compound, symmetry, method, result
Ac3Al2MoO9, P-3m1, r2SCAN+U, Bader partial charge averaged over Al sites 2.59 e; Bader partial charge averaged over Ac sites 2.27 e; Bader partial charge averaged over Mo sites 1.91 e; Bader partial charge averaged over O sites -1.54 e
Nb₄V₂C₃P₃, "C2/c, monoclinic", DFT (r2SCAN), Bader partial charge averaged over Nb sites 1.58 e; Bader partial charge averaged over V sites 1.37 e; Bader partial charge averaged over C sites -1.82 e; Bader partial charge averaged over P sites -1.20 e
C16H9BCl4F2N2O, P-1, r2SCAN+rVV10, Bader partial charge averaged over C sites 0.21 e; Bader partial charge averaged over H sites 0.08 e; Bader partial charge averaged over B sites 2.43 e; Bader partial charge averaged over O sites -1.15 e; Bader partial charge averaged over N sites -1.50 e; Bader partial charge averaged over Cl sites -0.18 e
K₃AuSn₄, "Pmmn, orthorhombic", DFT (r2SCAN), Bader partial charge averaged over K sites 0.78 e; Bader partial charge averaged over Au sites -0.92 e; Bader partial charge averaged over Sn sites -0.36 e
TeSO₄, "Ima2, orthorhombic", DFT (r2SCAN), Bader partial charge averaged over Te sites 2.53 e; Bader partial charge averaged over S sites 2.62 e; Bader partial charge averaged over O sites -1.29 e
Hf4SiTe5, C2/m, r2SCAN+rVV10, Bader partial charge averaged over Hf sites 1.68 e; Bader partial charge averaged over Si sites -1.94 e; Bader partial charge averaged over Te sites -0.96 e
YVO₃, "C2/c, monoclinic", r2SCAN+U, Bader partial charge averaged over Y sites 2.22 e; Bader partial charge averaged over V sites 1.93 e; Bader partial charge averaged over O sites -1.38 e
RbHgPuTe₃, "P2₁/m, monoclinic", r2SCAN+rVV10, Bader partial charge averaged over Rb sites 0.80 e; Bader partial charge averaged over Hg sites 0.07 e; Bader partial charge averaged over Pu sites 1.61 e; Bader partial charge averaged over Te sites -0.83 e
BaTe, "P6₃/mmc, hexagonal", r2SCAN+rVV10, Bader partial charge averaged over Ba sites 1.40 e; Bader partial charge averaged over Te sites -1.40 e
NaSn(AsO₄)(CO₃), "P2₁, monoclinic", DFT (r2SCAN), Bader partial charge averaged over Na sites 0.92 e; Bader partial charge averaged over Sn sites 2.65 e; Bader partial charge averaged over C sites 2.30 e; Bader partial charge averaged over As sites 2.90 e; Bader partial charge averaged over O sites -1.25 e
Fr₂GaAlSe₄, "C2, monoclinic", r2SCAN+rVV10, Bader partial charge averaged over Fr sites 0.83 e; Bader partial charge averaged over Ga sites 1.06 e; Bader partial charge averaged over Al sites 2.23 e; Bader partial charge averaged over Se sites -1.24 e
Ba₂TeS, "R3m, rhombohedral", r2SCAN+rVV10, Bader partial charge averaged over Ba sites 1.42 e; Bader partial charge averaged over Te sites -1.37 e; Bader partial charge averaged over S sites -1.47 e
Na₂NiPuO₆, "P2₁/c, monoclinic", r2SCAN+U, Bader partial charge averaged over Na sites 0.89 e; Bader partial charge averaged over Ni sites 1.51 e; Bader partial charge averaged over Pu sites 2.72 e; Bader partial charge averaged over O sites -1.00 e
Ca2GdMoO6, P21/c, r2SCAN+U, Bader partial charge averaged over Ca sites 1.59 e; Bader partial charge averaged over Gd sites 2.12 e; Bader partial charge averaged over Mo sites 2.67 e; Bader partial charge averaged over O sites -1.33 e
L12 U₃Si, -, DFT (r2SCAN), Bader partial charge averaged over U sites 0.35 e; Bader partial charge averaged over Si sites -1.05 e
WRh₂Zn₂, "Cmmm, orthorhombic", DFT (r2SCAN), Bader partial charge averaged over W sites 0.83 e; Bader partial charge averaged over Rh sites -0.63 e; Bader partial charge averaged over Zn sites 0.22 e
Ti₆IrBi, "Pm3̄, cubic", DFT (r2SCAN), Bader partial charge averaged over Ti sites 0.76 e; Bader partial charge averaged over Ir sites -3.03 e; Bader partial charge averaged over Bi sites -1.55 e
La₂Rh₄AuAs₃, "P4̄m2, tetragonal", DFT (r2SCAN), Bader partial charge averaged over La sites 1.62 e; Bader partial charge averaged over Rh sites -0.46 e; Bader partial charge averaged over Au sites -0.50 e; Bader partial charge averaged over As sites -0.30 e
K₂Ta₃WO₁₂, "R3̄m, rhombohedral", DFT (r2SCAN), Bader partial charge averaged over K sites 0.93 e; Bader partial charge averaged over Ta sites 3.07 e; Bader partial charge averaged over W sites 3.22 e; Bader partial charge averaged over O sites -1.19 e
Mg₃Pt₂Hg, "P4/mmm, tetragonal", DFT (r2SCAN), Bader partial charge averaged over Mg sites 1.61 e; Bader partial charge averaged over Pt sites -1.87 e; Bader partial charge averaged over Hg sites -1.08 e
Cs₂TlCl₅, "Pnma, orthorhombic", r2SCAN+rVV10, Bader partial charge averaged over Cs sites 0.88 e; Bader partial charge averaged over Tl sites 1.38 e; Bader partial charge averaged over Cl sites -0.63 e
UOCl₄, "I4/m, tetragonal", r2SCAN+rVV10, Bader partial charge averaged over U sites 2.75 e; Bader partial charge averaged over O sites -1.00 e; Bader partial charge averaged over Cl sites -0.44 e
YbLuRh₄, "F4̄3m, cubic", DFT (r2SCAN), Bader partial charge averaged over Yb sites 1.40 e; Bader partial charge averaged over Lu sites 1.63 e; Bader partial charge averaged over Rh sites -0.76 e
HfSe₂IBr, "P1̄, triclinic", r2SCAN+rVV10, Bader partial charge averaged over Hf sites 2.05 e; Bader partial charge averaged over Se sites -0.45 e; Bader partial charge averaged over I sites -0.53 e; Bader partial charge averaged over Br sites -0.63 e